DFT results

1. cubic boron nitride (BN) in F-43m, #216, Si in an interstitial position (Si_i): r²SCAN (remark: the guest may have taken a host atom's site; may be far off, from a poor partition) Bader charge on Si for defect charge state q = +2 3.23 e, Bader charge on Si for defect charge state q = 0 3.15 e
2. a-SiO2 carrying 1.4 free OH nm⁻², top Si atom (originally bonded to 4 O) carrying 2 Me2amd (the surface has 2 H on its O atoms; Me2amd = N,N'-dimethylacetamidinate), A = 1.45 nm² per surface cell: r2SCAN+rVV10 (remark: another bridge of the slab opens too; one patch of a glass that a learned potential made; the site is in a strained three-membered ring; the surface is metastable, as it has a lower form) Bader charge of the Si atom 3.28 e, total ligand charge from Bader analysis -1.52 e, outward relaxation of the Si atom 1.31 Å, minimum Si-surface bond length 1.61 Å, number of bonds anchoring the silicon atom to the surface that remain 2
3. YAG (yttrium aluminium garnet) in Ia-3d, #230, substitutional Si impurity at the Al site (Si_Al), 24d Wyckoff site with 4 oxygen neighbors, average site–O distance 1.77 Å: r²SCAN Bader charge on Si for defect charge state q = +1 3.30 e
4. orthorhombic hafnium(IV) oxide (HfO2) in Pca2_1, #29, Si in an interstitial position (Si_i): r²SCAN Bader charge on Si for defect charge state q = +4 3.32 e, Bader charge on Si for defect charge state q = +2 2.08 e, Bader charge on Si for defect charge state q = 0 0.93 e, Bader charge on Si for defect charge state q = -2 -0.18 e, Bader charge on Si for defect charge state q = -4 -1.15 e
5. clean GaN(11-20), neutral Si atom on Ga's site, 1.14 nm² cell: r2SCAN+rVV10 (remark: the reference has a trapped carrier, so it depends on that one's depth) Bader charge of the Si atom (in the top atomic layer) 2.37 e, Bader charge of the Si atom (in the second atomic layer) 3.15 e, Bader charge of the Si atom (in the third atomic layer) 3.14 e, Bader charge of the Si atom (in the fourth atomic layer) 3.14 e, Bader charge of the Si atom (in the fifth atomic layer) 3.14 e
6. Si on Mo's site in a stack of amorphous Al2O3 between Mo(110) electrodes, outermost electrode layer at interface 1, site coordinated by 3 Al + 10 Mo, 8.9×10¹³ cm⁻²: HSE (remark: one site in one model) Bader charge of the Si atom -0.77 e
7. zinc blende indium monophosphide in F-43m, #216, substitutional Si impurity at the P site (Si_P): r2SCAN+rVV10 Bader charge on Si for defect charge state q = 0 -0.41 e, Bader charge on Si for defect charge state q = -1 -0.45 e
8. cubic gallium monoarsenide, Si in an interstitial position (Si_i): r²SCAN (remark: the guest may have taken a host atom's site) Bader charge on Si for defect charge state q = 0 -0.03 e